First-principles data

[r2SCAN] rhombohedral PtPd12Fe6 in R-3: V/N = 14 Å³/atom
[r2SCAN] tetragonal SnGa2Pt7 in I4/mmm: V/N = 16 Å³/atom
[r2SCAN] La2Cu3ZnGe4 in P-4m2: lanthanum electric field gradient (Vzz) = 5.25 ×10²¹ V/m², lanthanum electric field gradient (EFG) asymmetry parameter = 0.35, size of the La NMR quadrupolar coupling CQ = 26.1 MHz, position of the highest-frequency peak in the lanthanum NQR spectrum = 5.53 MHz, zinc electric field gradient (Vzz) = -2.08 ×10²¹ V/m², zinc electric field gradient (EFG) asymmetry parameter = 0.00
[r2SCAN+rVV10] C24H20O4PRe in I-4: average QTAIM charge of Re = 2.90 e, average QTAIM charge of H = 0.08 e, average QTAIM charge of C = -0.15 e, average QTAIM charge of P = 2.81 e, average QTAIM charge of O = -0.96 e
[r2SCAN] tetragonal In6ZrSc in P4/mmm: shear modulus = 21.9 GPa, Young's modulus = 59.6 GPa, lateral contraction ratio ν = 0.36, mass per unit volume = 7.62 g/cm³, bulk modulus = 72.9 GPa, universal anisotropy index A^U = 0.14
[r2SCAN] Zr3Zn in Pmma: unscreened Drude plasma frequency ħω_p = 2.93 eV, minimum unscreened plasma energy over polarizations = 1.91 eV, energy of the lowest-lying plasmon = 15.55 eV, localised surface plasmon Q factor (−ε1/ε2) for 633 nm light = 0.18, αs (opaque sample) = 38 %, light transmittance τv of a 10 nm layer = 22 %
[r2SCAN] tetragonal W2Gd2O7 in I41/a, Mössbauer hyperfine parameters of 155Gd: Gd isomer shift relative to the SmPd3 source = 0.60 mm/s, quadrupolar coupling constant at the Gd nucleus = -9.72 mm/s, gadolinium electric field gradient (Vzz) = -22.1 ×10²¹ V/m², gadolinium electric field gradient (EFG) asymmetry parameter = 0.59
[r2SCAN] orthorhombic Al10Ru2Ca in Cmcm: plasma frequency = 2.44 eV, root-mean-square Fermi velocity = 3.52 ×10⁵ m/s, figure of merit ρ0λ = 31.7 ×10⁻¹⁶ Ω m², minimum plasma frequency = 2.17 eV, max. plasma freq. = 2.63 eV, ρ0λ along the best axis = 27.4 ×10⁻¹⁶ Ω m²